Calculated properties

| crystal | symmetry | case | functional | result |
|---|---|---|---|---|
| CoCu | P-6m2 | - | SCAN | net moment 0.86 μB/atom |
| rhombohedral CuInO2 | R3m, #160 | 1.5 GPa | LDA+U | calculated band gap 0.00 eV |